First-principles data

We ran r2SCAN on a two-dimensional structure of Ta2PdS3Se3 and found that its mean density of states in a window of roughly ±0.4 eV centred on EF is 0.138 states/eV per atom. When N substituting for C in Tl2VCS (space group P-6m2) (1 in 7) is calculated with PBE, the mean density of states in a window of roughly ±0.4 eV centred on EF is 0.451 states/eV per atom, the electron spin polarization in an energy window around EF is 53.28 %, the total magnetization of the cell is 7.26 Bohr magnetons and the largest single-site spin moment (m_max) is 1.197 Bohr magnetons. We ran r2SCAN on a (11-20)-oriented surface of wurtzite mercuric selenide (thickness t = 4.4 Å) and found that its surface energy γ is 0.13 J m⁻². We ran r2SCAN on a Si atom occupying a Bi lattice site in a sheet of bismuth telluride iodide (BiTeI) (25% Si-doped, at an in-plane biaxial strain of +0.75%) (remark: doubtful) and found that its electron affinity is 4.70 eV. When ordered Hf0.5Ti0.5Cl4 (space group P2) is calculated with PBE+D3(BJ), the formation enthalpy is -1.81 eV/atom. When ordered AlSb0.4P0.2As0.4 (space group Cm) is calculated with PET-MAD-S 1.6 (machine-learned potential), the G_VRH is 35.26 GPa, the aggregate Young's modulus Y (VRH) is 88.77 GPa, the largest normal-mode wavenumber at the simulation cell's Brillouin-zone center is 393.8 cm⁻¹ and the ΔH_mix relative to Al5P3As2 (Imm2) and Al5Sb3As2 (Imm2) is 25.97 meV per atom. We ran r²SCAN+D3(BJ)-ATM on the (010) surface of NbVO5 (space group Cm) (7.4 Å film) and found that its electron affinity is 4.97 eV. We ran r2SCAN on In4CuAg (space group I422) and found that its mean density of states in a window of roughly ±0.4 eV centred on EF is 0.356 states/eV per atom. When a neutral N vacancy (next to 3 Hf and 3 Nb) in Hf3Nb2CN4 (space group R-3m) (40-atom cell) is calculated with PBEsol, the mean density of states in a window of roughly ±0.4 eV centred on EF is 0.326 states/eV per atom. We ran PBEsol on a Pb atom occupying a Sn lattice site (site 2 of 2) in Sn2AuCu5 (space group Amm2) (doped with 25% lead) and found that its mean density of states in a window of roughly ±0.4 eV centred on EF is 0.284 states/eV per atom. When Mo substituting for Nb (next to 3 C and 3 N) in Nb3CN2 (space group P-6m2) (1 in 12) is calculated with PW91 (remark: doubtful: it includes the strain energy of another functional's geometry), the energy of substitution is 0.44 eV. We ran PET-OMat-S (machine-learned potential) on a Si atom occupying a Ga lattice site (site 1 of 3) in ordered In0.25Ga0.75N (space group P3m1) (1/12 substitution) and found that its energy of substitution is -0.96 eV. When a (100)-oriented surface of ordered Ga0.5Al0.5 (space group Aem2) (thickness t = 9.1 Å) is calculated with LDA (VWN) (remark: doubtful: it includes the strain energy of another functional's geometry), the surface energy γ is 0.84 J m⁻². We ran PBE on Co4Ir (space group C2/m) and found that its lattice parameter a is 8.461 Å, its b-axis lattice constant is 2.583 Å, its unit-cell parameter c is 6.233 Å, its theoretical density is 12.11 g/cm3, its mean NN distance is 2.482 Å and its β (conventional cell) is 120.5 deg. When a (001)-oriented surface of rock-salt vanadium monocarbide (thickness t = 14.4 Å) is calculated with PBEsol, the mean density of states in a window of roughly ±0.2 eV centred on EF is 0.571 states/eV per atom. We ran PBE+D3(BJ) on a two-dimensional structure of ordered AlSe0.5S0.5 (space group R3m) (1-layer) and found that its mean NN distance is 2.384 Å, its thickness between the outermost atoms is 4.818 Å and its lattice parameter a is 3.639 Å. When Au substituting for Pt in NiAs-type PtSn (space group P63/mmc) (1 in 16) is calculated with PBEsol, the mean density of states in a window of roughly ±0.4 eV centred on EF is 0.367 states/eV per atom. When a (001)-oriented surface of FeSi-type osmium monosilicide (space group P213) (thickness t = 7.2 Å) is calculated with PBEsol, the electron work function is 4.94 eV. We ran r2SCAN on TaVC2 (space group R-3m) and found that its mean density of states in a window of roughly ±0.2 eV centred on EF is 0.389 states/eV per atom and its average vF is 5.091 10⁵ m/s. We ran PBE+D3(BJ) on a sheet of Sn3SeS5 (space group R3) (1 layer) and found that its cleaving energy is 0.32 J m⁻². When Pb2HfSnO6 (space group P4mm) is calculated with PBEsol, the mean atomic volume is 13.9 Å³ per atom. We ran PET-OMAD-S (machine-learned potential) on a (100)-oriented surface of TlSe-type thallium indium sulfide (thickness t = 3.9 Å) and found that its surface energy γ is 0.21 J m⁻². When the (001) surface of In2B (space group Pnnm) (9.5 Å film) is calculated with RPBE+D3, the electron work function is 4.00 eV. When Al3InGa2Sb6 (space group P1) is calculated with PBE, the formation enthalpy is -0.14 eV/atom.